Computed values

Crystal; Case; Functional; Remark; Initial-state oxygen 1s core-electron binding energy minus its mean value in the film without defects [eV]; Initial-state contribution to the O 1s binding energy shift, referenced to the same atom with no defect present [eV]
InGaZnO4 in the amorphous phase; "O atom (bonded to 1 In, 1 Ga and 2 Zn; 2.95 Å from the defect) at an O vacancy (charge 0; the missing O was bonded to 1 Ga and 2 Zn; nearest metals Zn at 1.8 Å, Zn at 2.4 Å, Ga at 3.5 Å, Zn at 3.6 Å and Zn at 3.6 Å)"; r²SCAN; "not checked against measurements; a learned potential made the glass; it may ionize in a larger cell; includes a lasting rearrangement of the glass; with the core hole its sign may differ"; 0.39; -0.14